Calculated properties

Cd3Hg2SeTe4 in Imm2, No. 44, (100) slab, film thickness 6.8 Å by PBEsol+D3(BJ) -> computed electronic band gap 1.24 eV
K2CdPbO4 in P2/m, No. 10, point defect Va_Pb^{×}, relative to the pure elements, supercell of 32 atoms by r²SCAN+rVV10 (remark: doubtful: it includes the strain energy of another functional's geometry) -> E_f 8.42 eV
Pd6Sn2Te in P-62m, No. 189, point defect Va_Pd^{×} (12-fold site), relative to the pure elements, supercell of 27 atoms by hybrid DFT (HSE06) (remark: doubtful: it includes the strain energy of another functional's geometry) -> E_f 1.12 eV
D0c Pt3Al, point defect Cu_Al, 1 in every 8 substituted by DFT (r2SCAN) -> D(E) averaged from about 0.4 eV below to about 0.4 eV above EF 0.604 states/eV per atom
Pd3Au4Bi in I4/mmm, No. 139, point defect Va_Au^{×}, 32 atoms/cell by DFT (PBEsol) -> D(E) averaged from about 0.4 eV below to about 0.4 eV above EF 0.516 states/eV per atom
Ta4Pt in P-1 by EAM (force field) -> bulk modulus B0 189 GPa
Tl3BO3 in P63/m, Zn substituting for B, 1 in 4 by hybrid DFT (HSE06) (remark: doubtful: it includes the strain energy of another functional's geometry) -> energy of substitution 4.70 eV
CdZn2STe2 in I-4m2, (100) surface, 6.3 Å film by hybrid DFT (HSE06) -> average nearest-neighbour interatomic distance 2.516 angstrom, height difference between the highest and lowest nuclei in the film 4.851 angstrom, shortest interatomic contact 2.307 angstrom
CaCo6As4 in P-6m2, No. 187, point defect Ni_Co (11-fold site), 1 in every 18 substituted by PET-OMat-S (machine-learned potential) -> energy of substitution -0.04 eV
Ca2MgWO6 in P21/c by HISS+SOC -> computed lowest direct band-gap energy E_dir 5.685 eV
SrIrBN in P4/nmm, No. 129, point defect P_N, 1 in every 8 substituted by DFT (r2SCAN) -> energy of substitution 1.91 eV
IrCo2Al4 in R-3m, (0001) surface, 19.4 Å film by DFT (r2SCAN) -> γ_surf 1.92 J/m^2
Na2ZrTeO6 in R-3, No. 148, vanadium on the Zr site, 1 in every 4 substituted by DD-RSH-CAM (remark: doubtful) -> computed widest band gap in the vicinity of the Fermi level 5.030 eV
WRuCu2Al6 in Amm2, No. 38, (010) slab, film thickness 8.5 Å by hybrid DFT (HSE06) -> computed electronic band gap 0.00 eV
Mg3Pb4Se7 in C2/m, No. 12, (100) slab, film thickness 8.3 Å by DFT (r2SCAN) -> EA 4.26 eV
BaPdGe in P213, No. 198, (001) slab, film thickness 13.5 Å by WC -> D(E) averaged from about 0.2 eV below to about 0.2 eV above EF 0.497 states/eV per atom
Nb4B2SnGe in P-6m2, No. 187 by DFT (r2SCAN) -> lattice constant a 3.313 angstrom, lattice parameter c 13.19 angstrom
CdNb2O6 in P-31m by DFT (PBEsol) -> volume 12.6 A^3/atom
Ru2CoNiAl4 in P4/mmm, No. 123, point defect Va_Ru^{×} (site 2 of 2), 32 atoms/cell by DFT (LDA) (remark: doubtful: the average over energy may be far from the value at the Fermi level itself, and can even change the other way) -> D(E) averaged from about 0.4 eV below to about 0.4 eV above EF 0.339 states/eV per atom
AgS2 in Fmmm, Hg substituting for Ag, 1 in 10 by DFT (r2SCAN) (remark: doubtful: it includes the strain energy of another functional's geometry) -> energy of substitution 0.63 eV
BiGaTeO6 in P312, No. 149 by hybrid DFT (HSE06) -> volume 12.8 A^3/atom
Hf3PtS8, neutral Hf vacancy (site 1 of 2) in a sheet, 36-atom cell by DFT (r2SCAN) -> work function φ 6.58 eV
CaPb2Br6, point defect S_Br (next to 3 Pb) in a sheet, 1 in every 18 substituted by DFT (LDA) -> EA 6.51 eV
HfZrTi2S4Se4 in C2/m, No. 12 by HSEsol -> me* 0.45 m0
Mg3Zn5S5Te3 in P3m1, No. 156, point defect Sb_S (site 5 of 5), 1 in every 15 substituted by DFT (r2SCAN) (remark: doubtful: the moment doesn't fit the electron count, so bands are partly filled on this k-mesh) -> total spin moment ms of the cell 0.750 Bohr magnetons, maximum local spin moment 0.186 Bohr magnetons
InGeS3 in P-31m, sheet, 1 layer by r²SCAN+D3(BJ)-ATM -> computed lowest direct band-gap energy E_dir 2.544 eV
AgCu3Al6 in P3m1, No. 156, point defect Si_Al (site 2 of 6), 1 in every 18 substituted by DFT (LDA) (remark: doubtful: it includes the strain energy of another functional's geometry) -> energy of substitution 0.86 eV
La4SbTe7 in P-4m2, Se substituting for Te (site 2 of 5), 1 in 14 by DFT (r2SCAN) (remark: doubtful) -> D(E) averaged from about 0.4 eV below to about 0.4 eV above EF 0.173 states/eV per atom
YB6 (yttrium hexaboride) in Pm-3m, No. 221, point defect P_B, 1 in every 48 substituted by r²SCAN+D3(BJ)-ATM+SOC -> D(E) averaged from about 0.4 eV below to about 0.4 eV above EF 0.130 states/eV per atom
LaYCu2Si2 in P-3m1, (11-20) surface, 4.1 Å film by HSE12s+SOC (remark: doubtful: it includes the strain energy of another functional's geometry) -> γ_surf 1.38 J/m^2
CdSrCa3O5 in Cm, No. 8 by SevenNet-l3i5 (machine-learned potential) -> formation energy per atom -2.52 eV atom⁻¹
half-Heusler NiMnSb in F-43m, neutral Mn vacancy, 24-atom cell, from the pure elements by DFT (r2SCAN) -> E_f 1.66 eV